Task: estimate the ωB97M-V//ωB97X-D3(BJ) (ωB97X-V for some structures) result for the pre-reactive complex of Ru(C6H6) and C6H5OH leading to RuH(OC6H5)(C6H6) in the gas phase (triplet; second reactant: a molecular model of a phenolic hydroxyl; surface modeled: an oxidised carbon mask, or a resist) (remark: not checked against measurements).
Answer: enthalpy minus the summed enthalpies of the isolated reactants, all at 298 K -104.3 kJ/mol

Q: What does ωB97M-V//ωB97X-D3(BJ) give for the product-side complex along the gas-phase abstraction path from WOCl4 + CH3 to WOCl3 + CH3Cl (doublet) (remark: not checked against measurements; strong spin-orbit coupling is left out)?
A: The enthalpy minus the summed enthalpies of the isolated reactants, all at 298 K is -138.3 kJ/mol.

Task: estimate the PW6B95-D3(BJ)//ωB97X-D3(BJ) result for the reactant complex of the gas-phase abstraction Ir(acac)(CO)2 + Cl → Ir(CH3C(O)CHC(CH2)O)(CO)2 + HCl (doublet; acac: acetylacetonate) (remark: not checked against measurements).
Answer: enthalpy minus the summed enthalpies of the isolated reactants, all at 298 K -155.0 kJ/mol

Task: estimate the r²SCAN-D4//ωB97X-D3(BJ) result for the RhH(CO)2···SiH3SiH2Cl product complex formed by gas-phase ligand exchange between RhCl(CO)2 and Si2H6 (singlet) (remark: not checked against measurements).
Answer: enthalpy minus the summed enthalpies of the isolated reactants, all at 298 K -148.0 kJ/mol